DFT results

formula	system	theory	remark	result
the reaction BH2N(C(CH3)(NCH3))(CH3)* → Me-amd* + BH2* on Ru(10-15)	Me-amd: N,N'-dimethylacetamidinate	harmonic transition-state theory on optB88-vdW//rev-vdW-DF2	the same calculation in rev-vdW-DF2 missed its lab check on barriers	log10(k<sub>f</sub>/s⁻¹) at 200 °C 5.8; log10(k<sub>f</sub>/s⁻¹) at 300 °C 7.2; log10(k<sub>f</sub>/s⁻¹) at 400 °C 8.2; log10 k<sub>b</sub> (s⁻¹ per site, unit coverages) at 300 °C 2.3; log₁₀ of the surface reaction probability per collision from the gas phase at 300 °C 0.0
the reaction MoO2Cl2* + Si(CH3)3* → MoO2Cl* + SiCl(CH3)3* on Mo(110)	-	harmonic transition-state theory on r2SCAN+rVV10//rev-vdW-DF2	the same calculation in rev-vdW-DF2 missed its lab check on barriers	common logarithm of the rate constant of the forward reaction in s⁻¹ per site, at 200 °C and unit coverages -13.0; common logarithm of the rate constant of the forward reaction in s⁻¹ per site, at 300 °C and unit coverages -8.1; common logarithm of the rate constant of the forward reaction in s⁻¹ per site, at 400 °C and unit coverages -4.7; log10 k<sub>b</sub> (s⁻¹ per site, unit coverages) at 300 °C 2.8